| Compound | Symmetry | Case | Method | Lowest zone-center optical phonon frequency (negative if imaginary) [1/cm] |
|---|---|---|---|---|
| Na2PO8F | P3 | - | WC | -137.1 |
| C15 Pd2Ca | - | at p = 12 GPa | MACE-MPA-0 (machine-learned potential) | 68.62 |
| Pb2KPCl2 | P-6m2 | at p = 8 GPa | PBEsol | 58.83 |
| C | R-3m | (0001) biaxial strain, ε = -2% | rev-vdW-DF2 | 11.48 |